First-principles data

We ran optB88-vdW//rev-vdW-DF2 on SiH2N(C(CH3)(NCH3))(CH3) adsorbed on Si-terminated MnP-type RhSi(011) (axes b < a < c) (remark: the same calculation in rev-vdW-DF2 missed its lab check) and found that its formation energy ΔE_f with respect to gaseous CH4, NH3, SiH4 and H2 is 1.54 eV.

We ran r²SCAN+rVV10 with HSE06 band edges on a substitutional As impurity at the Te site in α-antimony(III) telluride (Wyckoff 6c, CN = 3 (Sb), d_avg = 3.00 Å, μ_i = μ_i(elemental phase)) (remark: an unsure finite-size correction; not checked against measurements) and found that its ΔH_f (E_F = E_VBM + E_g/2) is 0.31 eV and its energetically most favorable charge state, Fermi level halfway between VBM and CBM is -1 e.

We ran ωB97M-V//r²SCAN+rVV10 on the reaction Zr* + WCl6(g) → [1 W in Zr's place, with 2 Cl adsorbed]* + ZrCl4(g) at a top Zr atom (originally bonded to 6 O) on adsorbate-free m-ZrO2(-111) (1.33 nm² surface cell) (remark: not checked against measurements) and found that its reaction energy ΔE of the surface conversion is -2.69 eV.

When the reaction O-Mo(NtBu)2(NMe2)* + H → O-Mo(NtBu)2* + HNMe2 (ligand's removal by a hydrogen atom; following O-H* + Mo(NtBu)2(NMe2)2 → O-Mo(NtBu)2(NMe2)* + HNMe2; the grafted Mo is bonded to one O of the surface) on α-cristobalite SiO2(101) surface with a single-silanol density of 4.9 nm⁻² (1.63 nm² surface cell) is calculated with HSE06-D3(BJ)//r²SCAN+rVV10 (remark: not checked against measurements; the surface has already gained unpaired spins), the E_a from the adsorbed state is 0.25 eV.

We ran rev-vdW-DF2 on dissociation of adsorbed COOH into CO2* and H* on Si-terminated NiSi2(111) (remark: this method missed its lab check) and found that its E_a from the adsorbed reactant is 0.79 eV.

When a surface N atom (bonded to 5 Ti, and to Si of the adsorbate; 0.3 Å above the adsorbate-free surface's top heavy atom) beside the adsorbed product of the step SiMe3(NMe2) → SiMe3* + NMe2* on bare (100) face of TiN (at a coverage of 0.86/nm²) is calculated with r²SCAN ΔSCF on r²SCAN+rVV10 geometries (remark: its lab check passed, but had no case like this; the product may have lower forms), the binding energy E_b of the nitrogen 1s level with respect to the Fermi energy after calibration to one experimental line is 397.61 eV, the ΔBE(N 1s) vs. the substrate peak is 0.39 eV, the initial-state term of ΔE_B(N 1s) relative to the substrate line is 0.08 eV and the final-state (screening) contribution to the N 1s binding energy shift from the substrate line is 0.31 eV.

We ran r²SCAN+rVV10 on the reaction HfCp(NMe2)3 → Hf(C5H5)(NMe2)2* + NMe2* (HfCp(NMe2)3 = (cyclopentadienyl)tris(dimethylamido)hafnium) at a full inhibitor layer of acetylacetone (enol) (bound by Hacac → C5H7O2* + ½ H2; 2.5 per nm²) on Ru (0001), bare (1.57 nm² supercell) (remark: not checked against measurements; the inhibitors move aside, over an unknown barrier) and found that its reaction energy from the separated reactants to the adsorbed products is 0.04 eV.

We ran r²SCAN on S substituting for Si at the coincidence interface of tetragonal MoSi2(110) with Si-terminated 3C-SiC(111) (preferred site, area per solute 0.71 nm², surface cell ratio 4:9, relative rotation 0.1°, residual SiC strain -2% / -2.3%) (remark: an idealized interface, with no sites tried inside the SiC) and found that its smallest S-Si spacing around the S solute is 2.19 Å, its smallest S-Mo spacing around the S solute is 2.57 Å, its net Bader charge of the S solute is -1.13 e and its atomic volume of the S solute (Voronoi) is 15.4 Å³.